DFT results

We ran r2SCAN+rVV10 on monoclinic LiSeH·H2O (C2/m) and found that its energy spacing of the two uppermost valence bands is 0.15 eV. When monoclinic AcN2O6Br (C2/c) is calculated with DFT-r2SCAN, the energy spacing of the two uppermost valence bands is 0.00 eV. We ran DFT-r2SCAN on rhombohedral ordered Mg0.5Cd0.5S (R-3m) and found that its energy spacing of the two uppermost valence bands is 0.00 eV. We ran r2SCAN+rVV10 on TlCuPtCl6 (P312) and found that its energy spacing of the two uppermost valence bands is 0.05 eV. When rhombohedral NbSr3LiO6 (R-3c) is calculated with DFT-r2SCAN, the energy spacing of the two uppermost valence bands is 0.00 eV. When ZrH2Te (R3m) is calculated with DFT-r2SCAN, the energy spacing of the two uppermost valence bands is 0.79 eV. We ran DFT-r2SCAN on BaZrSi3O9 (P-6c2) and found that its energy spacing of the two uppermost valence bands is 0.10 eV. We ran DFT-r2SCAN on rhombohedral Rb3B6O10Cl (R3m) and found that its energy spacing of the two uppermost valence bands is 0.02 eV. When CsTlRuCl6 (P312) is calculated with r2SCAN+rVV10, the energy spacing of the two uppermost valence bands is 0.01 eV. When trigonal Ge3Si2O25P6 (P-31c) is calculated with DFT-r2SCAN, the energy spacing of the two uppermost valence bands is 0.00 eV. When rhombohedral AcSI (R-3m) is calculated with r2SCAN+rVV10, the energy spacing of the two uppermost valence bands is 0.40 eV. We ran r2SCAN+rVV10 on rhombohedral Pt2RbTe3 (R-3m) and found that its energy spacing of the two uppermost valence bands is 0.31 eV. When trigonal Mo2WTe4Se2 (P3m1) is calculated with r2SCAN+rVV10, the energy spacing of the two uppermost valence bands is 0.15 eV. When monoclinic TmEr2Tl3Te6 (C2/m) is calculated with r2SCAN+rVV10, the energy spacing of the two uppermost valence bands is 0.91 eV. We ran r2SCAN+rVV10 on monoclinic NaCs5Br6 (C2/m) and found that its energy spacing of the two uppermost valence bands is 0.00 eV. We ran DFT-r2SCAN on rhombohedral W2Zn2SrRa3O12 (R3m) and found that its energy spacing of the two uppermost valence bands is 0.00 eV. When trigonal BeZnTe2 (P3m1) is calculated with r2SCAN+rVV10, the energy spacing of the two uppermost valence bands is 0.00 eV. We ran DFT-r2SCAN on triclinic PbLiP3O9 (P-1) and found that its energy spacing of the two uppermost valence bands is 0.09 eV. We ran DFT-r2SCAN on Ag2ZnF8 (P21/c) and found that its energy spacing of the two uppermost valence bands is 0.00 eV. We ran r2SCAN+rVV10 on monoclinic SmK3As2S8 (C2/c) and found that its energy spacing of the two uppermost valence bands is 0.15 eV. We ran r2SCAN+rVV10 on trigonal ScBaNaCl6 (P-31c) and found that its energy spacing of the two uppermost valence bands is 0.00 eV. When tetragonal Pr4K5Si4O16F (I-4) is calculated with DFT-r2SCAN, the energy spacing of the two uppermost valence bands is 0.00 eV. When Tm3InS6 (Pnnm) is calculated with DFT-r2SCAN, the energy spacing of the two uppermost valence bands is 0.00 eV. We ran r2SCAN+rVV10 on C12H18N4O6 (P21/c) and found that its energy spacing of the two uppermost valence bands is 0.00 eV. When rhombohedral Zn4TlSb3O12 (R3) is calculated with DFT-r2SCAN, the energy spacing of the two uppermost valence bands is 0.61 eV. When orthorhombic KRb2Cl3 (Immm) is calculated with r2SCAN+rVV10, the energy spacing of the two uppermost valence bands is 0.00 eV. When hexagonal BiK2Rb4As (P-6m2) is calculated with r2SCAN+rVV10, the energy spacing of the two uppermost valence bands is 0.00 eV. We ran DFT-r2SCAN on monoclinic Al2BaTeO6 (C2/c) and found that its energy spacing of the two uppermost valence bands is 0.11 eV. We ran r2SCAN+rVV10 on triclinic C12H8O14Sr2 (P-1) and found that its energy spacing of the two uppermost valence bands is 0.14 eV. We ran r2SCAN+rVV10 on LaAgSe2 (P21/c) and found that its energy spacing of the two uppermost valence bands is 0.14 eV. When orthorhombic Ag5YTe4 (Immm) is calculated with r2SCAN+rVV10, the energy spacing of the two uppermost valence bands is 0.42 eV. We ran r2SCAN+rVV10 on corderoite (Hg3S2Cl2) and found that its energy spacing of the two uppermost valence bands is 0.00 eV.